formula  case  theory  remark  result
TiN(111) with a full monolayer of O at the next-layer N lattice sites and 1/3 ML H bonded to O  reaction Mo(C6H6)2 → Mo(C6H6)* + C6H6, supercell area 0.93 nm², p_gas = 10 Pa  transition-state theory on rev-vdW-DF2//r2SCAN+rVV10  this method missed its lab check on sticking probabilities; a lower path may exist; a structure isn't fully relaxed  log10(r_net / s⁻¹) per site at 150 °C, competing reactions neglected -10.1; log10(r_net / s⁻¹) per site at 250 °C, competing reactions neglected -8.1; log10(r_net / s⁻¹) per site at 350 °C, competing reactions neglected -6.6; log10(r_net / s⁻¹) per site at 450 °C, competing reactions neglected -5.5
Cu(100) (clean surface)  reaction [C6H6N]* + MoCl5 → Cl* + [C6H6N]MoCl4* at a full inhibitor layer of aniline (bound by aniline → C6H6N* + ½ H2; 3.9 per nm²), supercell area 1.01 nm², p_gas = 10 Pa  transition-state theory on optB88-vdW//r2SCAN+rVV10  not checked against measurements; from a constrained structure, not a true saddle; the adsorbed precursor is ionized, so this holds only at about one per cell; the top may be a constrained point on the way into the layer; with estimated vibrations  log10(r_net / s⁻¹) per site at 250 °C, competing reactions neglected -9.2; log10(r_net / s⁻¹) per site at 400 °C, competing reactions neglected -7.2; log10(r_net / s⁻¹) per site at 550 °C, competing reactions neglected -5.9